First-principles data

DFT-HSE06 gives Na16In4SiTe12 (I23) a magnetic moment of 0.00 μB per atom.

DFT-r2SCAN gives NaC6 (R3m) a magnetic moment of 0.00 μB per atom.

rev-vdW-DF2 predicts that Bi2Nb3Te5 (I-43m) has a magnetic moment of 0.00 μB per atom.

DFT-r2SCAN predicts that ordered Hf0.5Zr0.5Si (Amm2) has a magnetic moment of 0.00 μB per atom.

DFT-PBEsol gives ScTiN2 (I41/amd) a magnetic moment of 0.00 μB per atom.

DFT-r2SCAN predicts that MgAl4 (I4/mmm) has a magnetic moment of 0.00 μB per atom.

DFT-r2SCAN predicts that Ca2BiTaO6 (P21) has a magnetic moment of 0.00 μB per atom.

r2SCAN+U gives Ba2MoO4 (Immm) (remark: the magnetic order is undecided) a magnetic moment of 0.00 μB per atom.

DFT-r2SCAN gives BaMg3AgIn (P-6m2) a magnetic moment of 0.00 μB per atom.

r2SCAN0 gives Na14Ho13F53 (P1) (remark: 4f moments left out) a magnetic moment of 0.00 μB per atom.

DFT-HSE06 gives wurtzite InN (P63mc) a magnetic moment of 0.00 μB per atom.

r2SCAN+rVV10 gives KNaNb2Se4 (P-3m1) a magnetic moment of 0.00 μB per atom.

DFT-r2SCAN predicts that CaCoRhO4 (Pnma) has a magnetic moment of 0.00 μB per atom.

DFT-r2SCAN gives LaCoSn (P4/nmm) a magnetic moment of 0.00 μB per atom.

DFT-r2SCAN predicts that Ti2BN (Cmcm) has a magnetic moment of 0.00 μB per atom.

DFT-r2SCAN gives MnAg3 (Pm-3m) a magnetic moment of 0.00 μB per atom.

DFT-PBEsol gives RhO2 (I4/m) (remark: the magnetic order is undecided) a magnetic moment of 0.00 μB per atom.

DFT-HSE06 gives delafossite copper(I) gallium oxide a magnetic moment of 0.00 μB per atom.

DFT-HSE06 predicts that ordered BeTe0.5Se0.5 (P-4m2) has a magnetic moment of 0.00 μB per atom.

DFT-r2SCAN gives CdZnSb3As (P41) a magnetic moment of 0.00 μB per atom.

DFT-HSE06 gives HfNbO3N (P21) a magnetic moment of 0.00 μB per atom.

HSE06+D3 predicts that LiHg2GaSe4 (I-42m) has a magnetic moment of 0.00 μB per atom.

DFT-r2SCAN predicts that Hf2NbC3 (P-3m1) has a magnetic moment of 0.00 μB per atom.

DFT-r2SCAN gives orthorhombic zinc tin nitride (Pna21) a magnetic moment of 0.00 μB per atom.

r2SCAN+rVV10 gives CoTe3 (Pnnm) a magnetic moment of 0.00 μB per atom.

rev-vdW-DF2 predicts that BiAsSe2S (R3m) has a magnetic moment of 0.00 μB per atom.

DFT-PBEsol predicts that YAu2O4 (I41/a) has a magnetic moment of 0.00 μB per atom.

DFT-r2SCAN predicts that Ba2VMoO6 (Fm-3m) has a magnetic moment of 0.00 μB per atom.

r2SCAN+U gives Ag2TiO3 (P63) a magnetic moment of 0.00 μB per atom.

optB88-vdW predicts that 1T'-tantalum(IV) telluride (C2/m) has a magnetic moment of 0.00 μB per atom.

r2SCANh predicts that Ba2Ti2NF9 (P-1) has a magnetic moment of 0.00 μB per atom.

r2SCANh predicts that BiTaO4 (bismuth orthotantalate) (C2/c) has a magnetic moment of 0.00 μB per atom.